crystal & symmetry & functional & remark & calculated gap between filled and empty bands at the mesh's k-points, which can be wider than the band gap (0 if under 0.1 eV) [eV] \\
\hline
VFe10Pd12C6 & F-43m & DFT-PBE & - & 0.00 \\
Rb2KMn2F7 & I4/mmm & PBE+U & - & 3.90 \\
Na2Tl3MnF9 & Pmc2_1 & DFT-r2SCAN & - & 1.63 \\
SnCrMnO4 & P2_12_12_1 & PBE+U & - & 0.13 \\
Mg2CoBiO6 & Cmcm & PBE+U & - & 0.22 \\
RbKMnF4 & P4/mmm & PBE+U & - & 3.64 \\
Cu2MnO4 & Imma & DFT-r2SCAN & - & 0.00 \\
Nd3Fe6Rh3Si5 & P-62m & DFT-PBE & 4f levels left out & 0.00 \\
Tl2CoVF7 & Imma & PBE+U & - & 2.29 \\
DyFe2Al & P-3m1 & DFT-PBE & 4f levels left out & 0.00 \\
SrCa3Mn2O8 & P4mm & PBE+U & - & 0.82 \\
PrNi4C4 & P4_2/n & DFT-PBE & 4f levels left out & 0.00 \\
Eu2Cu9Mn3As7 & Pm & PBE+U & - & 0.00 \\
Mg3Cr2Si & Fd-3m & DFT-PBE & - & 0.00 \\
TlCrF5 & Pmn2_1 & PBE+U & - & 0.13 \\
Ba4SrV5O14 & P-3m1 & DFT-r2SCAN & - & 0.46 \\